Formula; Space group; System; Method; Remark; Result
Ti; P6₃/mmc; Heᵢ defect, energetically preferred site, He with 3 neighboring Ti; r²SCAN; -; "Bader charge on He -0.23 e; Bader atomic volume of helium 4.4 Å3"
GeSe glass; -; one He atom, most favorable site in one cell, center to nearest glass atom 3.56 Å before insertion, shortest contact after insertion 3.56 Å for He–Se, no thermal motion; r2SCAN+rVV10; a learned potential made the glass; "Bader charge on He -0.02 e; maximum atomic displacement of the glass 0.01 angstrom; glass-network distortion energy ΔE_dist 0.00 eV"